Computed values

- a Σ13(510) grain boundary in Mo with O in hole 1: r2SCAN (VASP, on a learned potential's structure, cutoff ev: 450, mesh ang: 32, semicore: True) energy of segregation per defect -2.22 eV, interfacial energy of the grain boundary 0.56 J/m2
- Σ11(113) grain boundary in Cu with substitutional S at the loose site in a 3-fold supercell: r2SCAN (our DFT code, on a learned potential's structure, mesh ang: 32) energy of segregation per defect -0.22 eV, interfacial energy of the grain boundary 0.25 J/m2
- a Σ27(115) grain boundary in Ir with P in hole 1: LDA (Quantum ESPRESSO, on a learned potential's structure) energy of segregation per defect -2.78 eV, interfacial energy of the grain boundary 0.69 J/m2
- Σ5(310) CSL boundary in Ir decorated with Si at interstice no. 1: HSE06 (our DFT code, on a learned potential's structure, coarse mesh) energy of segregation per defect -1.14 eV
- model 2 of the Σ5(310) boundary in copper doped with oxygen at interstitial position 2: r²SCAN energy of segregation per defect -0.46 eV, GB expansion eGB 0.837 Å
- O-decorated (20-23) grain boundary of Ru (interstitial site no. 3): PET-MAD (a learned potential, grain ang: 16) energy of segregation per defect -0.65 eV, GB expansion eGB 0.498 Å
- S-decorated (10-13) grain boundary of Ru (interstitial site no. 1): LDA (Quantum ESPRESSO, on a learned potential's structure) energy of segregation per defect -0.84 eV, interfacial energy of the grain boundary 0.27 J/m2
- a Σ19(331) grain boundary in Ir with N in hole 1: r²SCAN energy of segregation per defect -1.33 eV, interfacial energy of the grain boundary 0.11 J/m2, GB expansion eGB 0.815 Å, area-specific resistance (ASR) 0.763 fΩ m²
- Ru(10-11) GB with C_i at site 2 and C_i at site 3: r²SCAN energy of segregation per defect -0.44 eV, interfacial energy of the grain boundary -0.51 J/m2, GB expansion eGB 0.908 Å, area-specific resistance (ASR) 0.887 fΩ m²
- Σ3(112) grain boundary in Mo with a vacancy at the compressed site (4-fold supercell): r²SCAN energy of segregation per defect -0.534 eV, interfacial energy of the grain boundary 1.499 J/m2, GB expansion eGB 0.297 Å
- a Σ9(114) grain boundary in Co, second form, with C in hole 1 and C in hole 3: LDA (VASP, mesh ang: 32) energy of segregation per defect -0.13 eV, interfacial energy of the grain boundary 1.11 J/m2
- a Σ5(210) grain boundary in Ir with Cl for its roomy atom: r2SCAN (our DFT code, on a learned potential's structure, mesh ang: 32) energy of segregation per defect -2.29 eV
- Σ13(320) rhodium grain boundary with Si substituted at the spacious site, P substituted at the compressed site and one S atom in interstitial void 1: r2SCAN (our DFT code, on a learned potential's structure, mesh ang: 32) energy of segregation per defect -1.15 eV, interfacial energy of the grain boundary -0.54 J/m2
- Σ11(113) Mo grain boundary with C segregated to interstitial site 2: HSE06 (VASP, on a learned potential's structure, coarse mesh) energy of segregation per defect -2.21 eV, interfacial energy of the grain boundary 1.31 J/m2
- Cu Σ5(210) GB with interstitial C (site 2) in a 2× supercell: PET-MAD (a learned potential) energy of segregation per defect -0.65 eV, interfacial energy of the grain boundary 0.61 J/m2, GB expansion eGB 0.539 Å
- Σ13(510) Mo grain boundary with S and O at interstitial sites 1 and 2, respectively: PET-MAD (a learned potential) energy of segregation per defect -2.61 eV, GB expansion eGB 0.688 Å